DFT results

| Crystal | Space group | System | Theory | Remark | Result | experimental value |
|---|---|---|---|---|---|---|
| Zr6NO | R-3 | - | DFT (PBEsol) | - | average DOS within approximately ±0.4 eV of the Fermi level 0.703 states/eV per atom | - |
| SrBeAsH | P3m1 | (11-20) surface, 7.9 Å film | DFT-LDA | - | conduction band minimum below the vacuum level 3.14 eV | - |
| orthorhombic Fe₃CoNi₁₂ | Amm2 | - | r2SCAN meta-GGA | - | formation enthalpy -0.09 eV per atom | - |
| tetragonal HfMoO₄ | I4₁/amd | Cr(Mo) defect, 1 in every 4 substituted | r2SCAN+rVV10 | - | substitution energy E_sub 0.54 eV | - |
| monoclinic ordered Sc₂S₂.₅Se₀.₅ | C2/m | Ca(Sc) defect (next to 5 S and 1 Se), 4.17% Ca doping | DFT (PBEsol) | - | unit-cell edge length a 16.07 Å; unit-cell parameter b 3.701 Å; unit-cell parameter c 7.522 Å; avg. dopant–NN distance (6 neighbors) 2.786 Å; relative change in volume per atom -0.052 % | - |
| 3C-silver | - | (311) slab, film 4.9 angstroms in thickness | HISS | - | average DOS within approximately ±0.2 eV of the Fermi level 0.263 states/eV per atom | - |
| monoclinic La₅Ir₂O₁₂ | C2/m | V(O)⁰ defect (site 1 of 4), 38 atoms per supercell | HSE12 | doubtful: the average over energy may be far from the value at the Fermi level itself, and can even change the other way | average DOS within approximately ±0.4 eV of the Fermi level 0.113 states/eV per atom | - |
| cubic Fr₂RbLuF₆ | Fm-3m | (110) slab, film 10.2 angstroms in thickness | HISS | - | E_vac − E_VBM 9.24 eV | - |
| monoclinic Mg₂Si₂PAs₃ | C2 | - | HISS | - | theoretical maximum bandgap in the neighbourhood of the Fermi energy 2.098 eV; theoretical HOMO-LUMO gap 2.098 eV | - |
| LaRh6Se8 | R-3 | B substituting for Se (3-fold site), 1 in 16 | DFT (PBEsol) | - | average DOS within approximately ±0.4 eV of the Fermi level 0.498 states/eV per atom | - |
| Sc4Zr5 | I4/mmm | (101) surface, 8.1 Å film | HSE06 hybrid DFT | - | theoretical E_g 0.00 eV | - |
| cubic terbium hexaboride | Pm-3m | - | HSE06 hybrid DFT | doubtful: the cells may be in different spin or electronic states, so their differences needn't come from the stated change | average DOS within approximately ±0.4 eV of the Fermi level 0.576 states/eV per atom; spin polarization near the Fermi level -82.89 %; largest local magnetic moment (spin contribution) 5.849 μ_B | - |
| orthorhombic MnSnSb₂O₈ | Cmmm | (010) slab, film 3.4 angstroms in thickness | HSE06 hybrid DFT | not the ground state | largest local magnetic moment (spin contribution) 3.404 μ_B | - |
| MgTaRh2 | P4/mmm | - | DFT (PBEsol) | - | lowest optical phonon frequency at Γ (imaginary shown as negative) 108.6 cm-1 | - |
| hexagonal Ta₄V₃ | P6/mmm | v(Ta)⁰ defect (15-fold site), 28 atoms per supercell | r2SCAN meta-GGA | - | average outward relaxation of the first-neighbor shell around the defect 0.033 Å; largest displacement of a host atom 0.149 Å | - |
| cubic PtAg₃ | Pm-3m | Fe(Ag) defect, 4.17% Fe doping | r2SCAN meta-GGA | - | unit-cell edge length a 4.044 Å; avg. dopant–NN distance (12 neighbors) 2.818 Å; relative change in volume per atom -0.630 % | - |
| tetragonal Mn₅Si | P4/mmm | - | r2SCAN meta-GGA | doubtful: it relaxed to a cell whose proportions differ from the given one's by over 8% | average DOS within approximately ±0.2 eV of the Fermi level 0.682 states/eV per atom; spin polarization near the Fermi level -40.27 %; elastic tensor component C11 71.34 GPa; elastic tensor component C12 117.9 GPa; elastic tensor component C13 66.37 GPa; elastic tensor component C33 125.8 GPa | - |
| tetragonal CaAg₃In | I4mm | - | rev-vdW-DF2 | - | average DOS within approximately ±0.2 eV of the Fermi level 0.421 states/eV per atom | - |
| orthorhombic VFe₃Mn₂Ge₂N₂ | Fmm2 | - | DFT (PBEsol) | doubtful | theoretical E_g 0.00 eV | - |
| Ruddlesden–Popper Ba₃Sn₂O₇ | - | Fe(Sn) defect, 1 in every 4 substituted | AM05 | doubtful: it includes the strain energy of another functional's geometry | substitution energy E_sub 1.42 eV | - |
| orthorhombic Rh₂Pt | Pnma | Rh(Pt)⁰ defect, 24 atoms per supercell | BLYP | - | average DOS within approximately ±0.4 eV of the Fermi level 1.576 states/eV per atom | - |
| triclinic Cs₃SnPSe₇ | P-1 | V(Se)⁰ defect (site 4 of 7), 24-site supercell, all Δμ = 0 relative to the elemental phases | SCAN+rVV10 | doubtful: it includes the strain energy of another functional's geometry | formation energy E_f 0.83 eV | - |
| RbAg3Se2 | C2/m | neutral Ag-on-Se antisite (site 1 of 2), 36-atom cell, from the pure elements | r2SCAN meta-GGA | - | formation energy E_f 2.44 eV | - |
| tetragonal AgCu₇ | P4/mmm | (110) slab, film 3.7 angstroms in thickness | DFT (PBEsol) | - | average DOS within approximately ±0.2 eV of the Fermi level 0.324 states/eV per atom | - |
| tetragonal ScCrO₄ | I4₁/amd | (110) slab, film 7.2 angstroms in thickness | HSE06 hybrid DFT | doubtful: the run may have ended in a false, metastable or unconverged electronic or spin state | average DOS within approximately ±0.2 eV of the Fermi level 0.251 states/eV per atom; spin polarization near the Fermi level 100 % | - |
| tetragonal ZrMnPt₂ | I4/mmm | (100) slab, film 12.0 angstroms in thickness | HSE06 hybrid DFT | - | E_vac − E_F 4.10 eV | - |
| orthorhombic MoRu₂Ni | Imm2 | - | r2SCAN meta-GGA | - | unit-cell edge length a 2.731 Å; unit-cell parameter b 8.436 Å; unit-cell parameter c 4.620 Å; volumetric mass density 11.13 g cm⁻³; average distance from each atom to its closest neighbor 2.596 Å; minimum interatomic distance 2.590 Å | - |
| bct tin | I4/mmm | (001) slab, film 16.9 angstroms in thickness | DFT (PBEsol) | - | E_vac − E_F 4.09 eV | Sn (I41/amd): work function = 4.4 eV (clean surface in vacuum) |
| SrCa2Zn2Si2 | R-3m | (11-20) surface, 6.3 Å film | r2SCAN meta-GGA | - | average DOS within approximately ±0.2 eV of the Fermi level 0.506 states/eV per atom | - |
| tetragonal Sr₂Ir₃AgSn₄ | P-4m2 | Cd(Ag) defect, 1 in every 4 substituted | HSE06 hybrid DFT | - | substitution energy E_sub 0.28 eV | - |
| La2NiSn4 | Amm2 | - | r2SCAN meta-GGA | - | average volume per atom 26.4 Å³/atom | - |
| monoclinic Nb₂Ru₂Al | C2/m | - | r2SCAN meta-GGA | doubtful: a label or description may not fit the structure that was computed | unit-cell edge length a 8.234 Å | - |